[harmonic transition-state theory on optB88-vdW//rev-vdW-DF2] SiH₂Cl* → SiHCl* + H* on the Si-terminated C54-TiSi₂(111) surface (remark: the same calculation in rev-vdW-DF2 missed its lab check on barriers): log10 of the forward rate constant in s⁻¹ (200 °C) = 10.2, log10 of the forward rate constant in s⁻¹ (300 °C) = 10.6, log10 of the forward rate constant in s⁻¹ (400 °C) = 10.9, log10 of the backward rate constant in s⁻¹ (300 °C, per site at unit coverages) = 9.1
[transition-state theory on rev-vdW-DF2//r2SCAN+rVV10] clean molybdenum (110) surface, reaction [C4H10N]* + MoCl5 → Cl* + [C4H10N]MoCl4* at a full inhibitor layer of butylamine (bound by BuNH2 → C4H10N* + ½ H2; 5.9 per nm²), less one molecule per cell,, 1.54 nm² cell, gas at 10 Pa (remark: not checked against measurements; from a constrained structure, not a true saddle; its electronic state is in doubt; the top may be a constrained point on the way into the layer; with estimated vibrations): log10 of the reverse rate constant in s⁻¹ (400 °C) = -8.5
[rev-vdW-DF2] reaction Ir(cod)Cp(g) → Ir(s) + 35/4 C(s) + 17/4 CH4(g), cod: 1,5-cyclooctadiene (remark: this method missed its lab check, putting depositions too far uphill): electronic reaction energy = -5.72 eV, reaction free energy with each gas at 1 bar (200 °C) = -8.02 eV, reaction free energy with each gas at 1 bar (300 °C) = -8.45 eV, reaction free energy with each gas at 1 bar (400 °C) = -8.87 eV
[r2SCAN molecular dynamics] Si(111), with one H on each top Si atom, then modified (added HF: 1.7 per nm²), recoil ejection of SiHF2 from the surface, kick along the outward normal to the group SiHF2 as a whole, which has 1 Si-Si bond to the surface and whose Si lies 0.65 Å below the highest atom, 1.15 nm² cell at 0 K, one trajectory after a recoil of 4.473 eV: largest displacement in the slab (as the SiHF2 comes clear) = 0.49 Å